Calculated properties

r2SCAN meta-GGA run on La4Pd12Al (Im-3m) finished: absorption of a small sphere in water (400 to 700 nm) = 12 μm²/μm³, absorption of a small sphere in water (700 to 1350 nm) = 5.9 μm²/μm³
r2SCAN meta-GGA run on BaPdGaGe2 (#119) finished: width of hyperbolic range = 0.00 eV, mean interband ε2 from 800 to 2500 nm = 35
r2SCAN meta-GGA run on TiNb2AuN (#123) finished: mean interband ε2 from 800 to 2500 nm = 43
r2SCAN meta-GGA run on Sc2PTe (#166) finished: mean Bader basin volume (Sc) = 11.4 Å³, mean Bader basin volume (P) = 28.9 Å³, mean Bader basin volume (Te) = 35.9 Å³